{"formula": "In₄Al₄N₂AsP₅", "sg": "Imm2", "xc": "AM05", "remark": "doubtful: it includes the strain energy of another functional's geometry", "E_mix (ref. In₂Al₂NAs₃ and In₂Al₂NP₃, both Amm2) [meV/atom]": 4.035}